DFT results

compound; space group; system; theory; remark; result
C10H10Br4N2Zn; P21/c, monoclinic; -; rVV10; doubtful; hole effective mass (harmonic mean over directions) 5.615 m₀
Zn5MgSe2Te4; P3m1, trigonal; +2.4% biaxial strain in the (0001) plane, other dimensions held; HSE06; -; "average distance from each atom to its closest neighbor 2.618 Å; smallest first-neighbour distance of selenium 2.490 Å; longest center-to-vertex distance in the Se coordination polyhedron 2.619 Å"